Calculated properties

Crystal  Case  Theory  Remark  Binding energy (positive if bound) relative to interstitial H 6.8 Å into the 4H-SiC (Fermi level at the VBM of 4H-SiC) [eV]  Binding energy (positive if bound) relative to interstitial H 6.8 Å into the 4H-SiC (Fermi level at mid-gap of 4H-SiC) [eV]  Binding energy (positive if bound) relative to interstitial H 6.8 Å into the 4H-SiC (Fermi level at the CBM of 4H-SiC) [eV]
C dangling bond with three Si neighbors and an added H atom near the 4H-SiC(11-20)/SiO$_{2}$ interface  site 0.9 Å into 4H-SiC from slab interface 1  r2SCAN  one site in one model; a lower structure may be missing; the same calculation in HSE06 missed its lab check  3.11  4.41  2.19